Simulation summary

Crystal & Symmetry & Case & Method & Remark & Result \\
\hline
PtY$_8$Se$_3$S$_4$ & R-3m, no. 166 & - & TASK & - & density of states within about 0.4 eV of the Fermi level 0.401 states/eV per atom \\
Mg2Pt4AlSi3 & P-4m2 & neutral Pt-on-Si antisite (8-fold site), 40-atom cell, from the pure elements & PBEsol & - & defect formation energy -0.82 eV \\
ordered Al$_{0.75}$Ga$_{0.25}$N & P3m1, no. 156 & neutral aluminum vacancy (V$_{\mathrm{Al}}$) (site 3 of 3), 32 atoms per supercell & r²SCAN & - & net spin moment of the cell 3.001 μB; largest spin moment on one atom 0.559 μB \\
Ca2Pd2Bi & P4/mbm & (100) surface, 11.6 Å film & r²SCAN & doubtful & density of states within about 0.2 eV of the Fermi level 0.373 states/eV per atom \\
W2MoVO8 & Cmm2 & (010) surface, 10.2 Å film & PBEsol+DMFT & doubtful: the result may owe much to the strain of another method's geometry & largest lasting moment of a d shell in the paramagnet 2.096 μB; largest instantaneous moment of a d shell 2.490 μB \\
Be$_2$CsI$_5$ & C2, no. 5 & sulfur-for-iodine substitution (S$_{\mathrm{I}}$) (site 1 of 3), 1 out of 20 & r²SCAN & - & net spin moment of the cell 1 μB; largest spin moment on one atom 0.397 μB \\
HfO$_2$ & - & (110) thin film, film thickness ~11 Å & PBEsol & - & lattice constant a 5.041 Å; lattice constant b 7.246 Å; mean distance to the nearest neighbour 2.037 Å; height between the outermost atoms 9.368 Å \\
MnCo5Zn2 & I4/mmm & - & HSE06 & doubtful: it includes the strain energy of another functional's geometry & energy of formation -0.01 eV/atom \\